Calculated properties

Crystal  Symmetry  System  Functional  Lowest optical phonon at the zone centre (negative if imaginary) [cm⁻¹]
CoSi2  No. 123  -  rVV10  209.3
PtCu3  No. 221  +2.4% biaxial strain in the (001) plane, other dimensions held  PBEsol  127.0